Simulation summary

When HfTaAlC in P-6m2, No. 187 (on the lattice of TiTaAlC) is calculated with DFT (PBEsol), the 300 K lattice-scattering resistivity in the basal plane is 19.41 micro-ohm cm, the phonon contribution to the c-axis resistivity at 300 K is 25.66 micro-ohm cm, the λ_ep is 0.272 and the electron mean free path λ (300 K) is 10.57 nm.

When Ca2La2Rh in P4/mmm is calculated with DFT (r2SCAN), the 300 K lattice-scattering resistivity in the basal plane is 70.11 micro-ohm cm, the phonon contribution to the c-axis resistivity at 300 K is 67.89 micro-ohm cm, the λ_ep is 0.494 and the electron mean free path λ (300 K) is 3.978 nm.

When BaSrZn2Sn2 in P-3m1, No. 164 is calculated with DFT (PBEsol) (remark: doubtful), the 300 K lattice-scattering resistivity in the basal plane is 74.80 micro-ohm cm, the phonon contribution to the c-axis resistivity at 300 K is 468.9 micro-ohm cm, the λ_ep is 0.304 and the electron mean free path λ (300 K) is 18.41 nm.

When TaW4 in I4/mmm, No. 139 is calculated with DFT (r2SCAN), the 300 K lattice-scattering resistivity in the basal plane is 4.470 micro-ohm cm, the phonon contribution to the c-axis resistivity at 300 K is 5.119 micro-ohm cm, the λ_ep is 0.155 and the electron mean free path λ (300 K) is 30.71 nm. In experiments on Ta0.2W0.8 (alloy, Im-3m), the resistivity is 10.5 μΩ cm (polycrystal, powder metallurgy, read from smoothed curve).

When Ba2Zn2SiAl in P-6m2, No. 187 is calculated with DFT (r2SCAN), the 300 K lattice-scattering resistivity in the basal plane is 42.29 micro-ohm cm, the phonon contribution to the c-axis resistivity at 300 K is 974.5 micro-ohm cm, the λ_ep is 0.497 and the electron mean free path λ (300 K) is 4.233 nm.

When Ti2GaN in P63/mmc is calculated with DFT (r2SCAN), the 300 K lattice-scattering resistivity in the basal plane is 21.07 micro-ohm cm, the phonon contribution to the c-axis resistivity at 300 K is 24.10 micro-ohm cm, the λ_ep is 0.293 and the electron mean free path λ (300 K) is 7.600 nm.

We ran DFT (r2SCAN) on MgTiIrPt in I-4m2, No. 119 and found that its 300 K lattice-scattering resistivity in the basal plane is 87.94 micro-ohm cm, its phonon contribution to the c-axis resistivity at 300 K is 4.115 micro-ohm cm, its λ_ep is 0.187 and its electron mean free path λ (300 K) is 15.20 nm.

We ran DFT (r2SCAN) on Si2CGe in P3m1, No. 156 (+0.8% biaxial strain in the (0001) plane) and found that its 300 K lattice-scattering resistivity in the basal plane is 69.24 micro-ohm cm, its phonon contribution to the c-axis resistivity at 300 K is 154.4 micro-ohm cm, its λ_ep is 0.598 and its electron mean free path λ (300 K) is 5.133 nm.